First-principles data

| compound | case | functional | remark | result |
|---|---|---|---|---|
| wurtzite aluminium nitride | Sc atom occupying an Al lattice site next to a N vacancy defect (Sc_Al–Vac_N), charge state +3 | DFT (r2SCAN) | - | N Bader charge averaged over 3 atoms located 2.5 Å from the center of the defect -2.20 e; Bader partial charge q on one nitrogen atom lying 2.8 Å from the defect center -2.40 e; Al Bader charge averaged over 2 atoms located 2.8 Å from the center of the defect 2.30 e; Bader partial charge q on one aluminum atom lying 3.0 Å from the defect center 2.37 e; N Bader charge averaged over 2 atoms located 3.2 Å from the center of the defect -2.39 e; N Bader charge averaged over 2 atoms located 3.3 Å from the center of the defect -2.39 e |
| hydroxylated m-HfO2(-111) with terminal and bridging OH coverages of 2.3 and 2.3 nm⁻² | N atom (in C9H17N2Zr; bonded to 2 C and Zr, and to Hf of the surface; one of 2 alike) of the adsorbed product of the step O-H* + ZrCp(NMe2)3 → O-Zr(C5H5)(NMe2)2* + HNMe2, adsorbate coverage of 0.76 per nm² | r2SCAN on r2SCAN+rVV10 geometries | the product may have lower forms | N Bader charge (ground state) -1.30 e; final-state Bader charge of N, including the core-hole charge -1.21 e; screening electrons gained by the adsorbate with the core hole (Bader count, which overstates charge transfer) 0.22; highest minus lowest initial-state N 1s core-level shift (CLS) among like atoms 0.08 eV |